| Formula | Symmetry | System | Functional | Result |
|---|---|---|---|---|
| (102)-oriented chalcopyrite CuGaSe2 surface | - | - | r²SCAN+rVV10 | surface energy σ 0.62 J m⁻² |
| Th2PTe | R-3m | - | the RPA on the bulk modulus (on r²SCAN's orbitals) | bulk modulus K calculated within the RPA 87 GPa |
| BaYCuO3 | Pbcm | - | r²SCAN+rVV10 | atomic volume 17.6 Å³ per atom |
| Mn3PtGa2 intermetallic | P-6m2 | - | r²SCAN | maximum local magnetic moment 3.80 Bohr magnetons; magnetization 0.00 T; spin polarization ratio at the Fermi energy (absolute value) 0.00 %; energetic preference for ferromagnetism over the lowest-lying alternative ordering -13 meV per magnetic atom |
| Cu2Ga intermetallic | I4/mmm | NSP calculation | r²SCAN | atomic volume 12.5 Å³ per atom |
| Co2Be | I4/mcm | (111) surface | PBEsol | surface energy σ 2.97 J m⁻² |
| chromium niobium oxide (CrNbO5) | Pnma | - | r²SCAN+U+rVV10 | density ρ 3.29 g/cc; formation energy ΔE_cp relative to the most competing phases 123 meV/atom; total density of states (TDOS) at E_F 0.18 per eV per atom |
| iron aluminum carbide (Fe2AlC) | R-3m | - | PBEsol | density ρ 6.09 g/cc; formation energy ΔE_cp relative to the most competing phases 75 meV/atom; total density of states (TDOS) at E_F 0.69 per eV per atom |